fergusonite GdNbO<sub>4</sub>(22-1)/antifluorite Na<sub>2</sub>O(111) was studied in r²SCAN+rVV10, where its interfacial work of separation equals 1.17 J/m2, its minimum interfacial distance equals 2.19 Å and its dipole potential step across the interface equals 2.42 eV.